With DFT (PBEsol), we obtain for ordered Hg0.5Zn0.5Se in P3m1 (+0.8% biaxial strain in the (10-10) plane) an E_strain of 0.796 meV per atom and a mean in-plane stress (negative in compression) of 0.673 GPa.
Calculations on rock-salt barium monotelluride (-3% uniaxial strain along [111]) with DFT (PBEsol) yield an E_strain of 3.426 meV per atom and a stress along the uniaxial loading direction (positive for tension) of -0.832 GPa.
With DFT (r2SCAN), we obtain for ordered Ta0.5Nb0.5As0.25P0.75 in C2 (-1% uniaxial strain along [100]) an E_strain of 2.026 meV per atom and a stress along the uniaxial loading direction (positive for tension) of -3.924 GPa.
With GFN1-xTB (tight binding), we obtain for AlGaInP3 in P3m1 (+1.5% biaxial strain in the (11-20) plane) an E_strain of 4.314 meV per atom and a mean in-plane stress (negative in compression) of 1.984 GPa.
Calculations on ordered Ge0.5Si0.5O2 in Cmmm (+2% uniaxial strain along [100]) with rigid-ion Morse (force field) yield an E_strain of 3.584 meV per atom and a stress along the uniaxial loading direction (positive for tension) of 6.320 GPa.
With PET-OMat-S+D3(BJ) (machine-learned potential), we obtain for ordered Sc0.8In0.2N in Immm (+1.5% biaxial strain in the (100) plane) an E_strain of 6.814 meV per atom and a mean in-plane stress (negative in compression) of 6.254 GPa.
With GFN1-xTB (tight binding), we obtain for GaB3N2P2 in Imm2 (-0.8% biaxial strain in the (010) plane) an E_strain of 1.696 meV per atom and a mean in-plane stress (negative in compression) of -2.441 GPa.
With CHGNet 0.3.0 (machine-learned potential), we obtain for hexagonal close-packed nickel (-0.8% biaxial strain in the (11-20) plane) an E_strain of 1.550 meV per atom and a mean in-plane stress (negative in compression) of -2.821 GPa.
Calculations on Sr3ZrTi2O9 in P4/mmm (+1% biaxial strain in the (110) plane) with rigid-ion Morse (force field) yield an E_strain of 2.662 meV per atom and a mean in-plane stress (negative in compression) of 3.246 GPa.
Calculations on GaScYN3 in P3m1 (-3% biaxial strain in the (0001) plane) with DFT (PBE) yield an E_strain of 29.92 meV per atom and a mean in-plane stress (negative in compression) of -13.82 GPa.
With DFT (PBEsol), we obtain for ordered MgSi0.5Ge0.5N2 in Pc (+0.75% biaxial strain in the (010) plane) an E_strain of 1.206 meV per atom and a mean in-plane stress (negative in compression) of 2.346 GPa.
With MACE-MPA-0 (machine-learned potential), we obtain for Sc2InAl2N5 in R-3m (+2% uniaxial strain along [0001]) an E_strain of 4.729 meV per atom and a stress along the uniaxial loading direction (positive for tension) of 7.171 GPa.